Task: estimate the DFT-PBEsol result for tetragonal NaCsSe (P4<sub>2</sub>/mmc, tetragonal).
Answer: formation energy -0.89 eV per atom

Q: What does r2SCAN+SOC give for tetragonal ZnAu<sub>2</sub>AgBa (I-4m2, tetragonal)?
A: The formation energy is -0.46 eV per atom.